| Crystal | System | Method | Remark | Isotropic hyperfine parameter a for zirconium-91 [MHz] |
|---|---|---|---|---|
| m-ZrO2 | defect pair of a Sr atom occupying a Zr lattice site and the O vacancy, charge -1, spin 1/2, on the O site with 3 Zr at a mean 2.09 Å, about C1 symmetry, nucleus: Zr with 7 O at 2.04 to 2.29 Å, 3.53 Å from the atom with the most spin | DD-PBE0 on HSE06 geometries | hardly checked against measurements for such a metal; much of the isotropic part may be the PAW potential's error; the isotropic part is numerically unsure by about 3 MHz; the orbital term is left out, and may be large; the isotropic part lacks core polarization | -9.77 |